r²SCAN predicts that AlTe$_2$Tl [I4/mcm, #140] has an electron effective mass m* of 0.38 mₑ.

PET-OMat-S (machine-learned potential) predicts that AgAuCo$_2$In$_8$ [P422, #89] has a heat of formation of 0.0 eV/atom.

PBE+D3(BJ) predicts that β-gallium(II) selenide has a heat of formation of -0.6 eV/atom. Measurements on GaSe (phase not stated) find a formation enthalpy of -35 kcal/mol (298 K, combustion calorimetry).

PBEsol predicts that VO2(B) [C2/m] (+3.6% shear strain between [010] and [001]) has a mean NN distance of 1.803 angstrom, a min. O–1NN distance of 1.699 angstrom and a d$_{max}$ from O to its first coordination shell of 2.236 angstrom.

PBE gives a free-standing 2D crystal of hafnium disulphide (HfS$_2$) a mean in-plane stiffness (2D Young's modulus) of 78.25 N/m.

PBEsol+SOC predicts that rock-salt NaCl has an electron effective mass m* of 0.39 mₑ.

PET-OMat-S (machine-learned potential) predicts that C$_2$SiTa [P-4m2, #115] has a wavenumber of the lowest-lying optical phonon at the Brillouin zone centre (negative if imaginary) of 203.0 cm^-1.

PBE predicts that BiPb [P4/mmm, #123] (-3% biaxial strain in the (110) plane) (remark: doubtful) has a strain energy per atom of 4.626 meV atom⁻¹.